Simulation summary

[r2SCAN] non-crystalline InGaZnO4 formed by cooling at 270 kelvin per picosecond, O atom (bonded to 1 In and 2 Ga; 2.57 Å from the defect) at an O vacancy holding one H (charge +1; as H on metal; the missing O was bonded to 2 In and 1 Ga; nearest metals Ga at 1.9 Å, In at 2.3 Å, In at 2.6 Å, Zn at 2.8 Å and In at 3.1 Å) (remark: such values missed their lab check; a learned potential made the glass): nuclear quadrupole coupling constant C_Q of ¹⁷O = 5.38 MHz, η (EFG) = 0.53